Calculated properties

orthorhombic Ag2GeS3 (100) grown on half-Heusler ThNiSn (110)
functional: r2SCAN+rVV10
work of separation: 1.98 J/m²
shortest distance across: 2.24 Å
interface dipole: 1.83 eV